{"formula": "Ga5 Pd1 Y3", "sg": "P-62m", "xc": "r²SCAN", "resistivity times mean free path along worst axis [×10⁻¹⁶ Ω m²]": 38.1}
{"formula": "Au1 Cl2 I2 Rb1", "sg": "P21/c", "xc": "r2SCAN+rVV10", "quadrupole coupling size (I) [MHz]": 1412, "highest NQR line (I) [MHz]": 422, "field gradient Vzz (Cl) [×10²¹ V/m²]": 27.8, "field gradient's asymmetry (Cl)": 0.12, "quadrupole coupling size (Cl) [MHz]": 54.9, "highest NQR line (Cl) [MHz]": 27.5}
{"formula": "CsUCl6", "sg": "R-3m", "xc": "r2SCAN+U", "computed least direct gap [eV]": 2.46, "computed band gap with spin-orbit coupling [eV]": 2.16}
{"formula": "ordered Rb1.5Li0.5NpS3", "sg": "C2/m", "xc": "r2SCAN+rVV10", "formation energy [eV per atom]": -1.73}
{"formula": "Cs3 F6 Tm1", "sg": "P-1", "xc": "HSE06", "remark": "4f levels left out", "computed least direct gap [eV]": 8.31}
{"formula": "F1 Ga1 O1", "sg": "Pmmn", "xc": "r2SCAN+rVV10", "electrons per atom (filled shells, Ga 4s)": 0.5, "band centre from the valence band top (filled shells, Ga 4s) [eV]": -5.92, "electrons per atom (filled shells, Ga 4p)": 0.6, "band centre from the valence band top (filled shells, Ga 4p) [eV]": -3.90, "electrons per atom (filled shells, O 2p)": 4.9, "band centre from the valence band top (filled shells, O 2p) [eV]": -2.22}
{"formula": "Ta2Rh3Pt4", "sg": "C2/m", "xc": "r²SCAN", "remark": "metallic, and in good metals electrons carry most of the heat", "bulk over shear modulus": 2.39, "longitudinal sound speed [km/s]": 4.96, "transverse sound speed [km/s]": 2.57, "mean sound speed [km/s]": 2.88, "Debye temperature [K]": 347, "minimum lattice thermal conductivity [W/(m K)]": 0.92}
{"formula": "B2 CoBe", "xc": "r²SCAN", "unscreened plasma energy of free electrons [eV]": 7.22, "lowest plasmon [eV]": 20.20, "plasmonic quality −ε1/ε2 at 633 nm": 0.03, "sunlight absorbed by an opaque piece [%]": 35, "daylight through a 10 nm film [%]": 26, "mean interband ε2 from 800 to 2500 nm": 11}